Calculated properties

Crystal & System & Theory & Remark & Result \\
\hline
a-InGaZnO (In:Ga:Zn = 3:2:1) & O atom (bonded to 2 In and 2 Ga at 1.90 to 2.54 Å), melt-quench model no. 7, without defects & r2SCAN with semicore states & such values missed their lab check; a learned potential made the glass & ¹⁷O quadrupolar coupling constant C_Q -2.89 MHz \\
amorphous In-Ga oxide (In:Ga = 1:1) & O atom (bonded to 2 In and 1 Ga; 2.78 Å from the defect) at an O vacancy holding two H (charge +2; as one H on metal and a hydroxyl; the missing O was bonded to 2 In and 1 Ga; nearest metals Ga at 1.8 Å, In at 2.3 Å, In at 2.9 Å, In at 3.7 Å and Ga at 3.7 Å) & HSE06 on r2SCAN geometries & such values missed their lab check; a learned potential made the glass & ¹⁷O quadrupolar coupling constant C_Q 6.26 MHz \\
amorphous In-Ga-O with In:Ga = 1:5 & O atom (bonded to 3 Ga; 2.96 Å from the defect) at an O vacancy holding one H (charge -1; as H on metal; the missing O was bonded to 1 In and 2 Ga; nearest metals Ga at 1.7 Å, In at 1.9 Å, Ga at 2.1 Å, Ga at 3.1 Å and Ga at 3.6 Å) & r2SCAN & such values missed their lab check; a learned potential made the glass; metals trap two of the electrons, and in HSE06 such forms are almost never as stable as charge +1 & ¹⁷O quadrupolar coupling constant C_Q 4.87 MHz; asymmetry η$_{Q}$ of the quadrupole coupling tensor 0.44 \\
a-InGaZnO (In:Ga:Zn = 5:1:3) & O atom (bonded to 3 In and 1 Zn; 3.83 Å from the defect) at interstitial H (charge +1; as a hydroxyl; nearest metals Zn at 2.4 Å, Zn at 2.5 Å, Zn at 2.5 Å, In at 2.6 Å and In at 2.7 Å) & r2SCAN & such values missed their lab check; a learned potential made the glass; the structure isn't a minimum in HSE06; includes a lasting rearrangement of the glass & ¹⁷O quadrupolar coupling constant C_Q 1.14 MHz; asymmetry η$_{Q}$ of the quadrupole coupling tensor 0.55 \\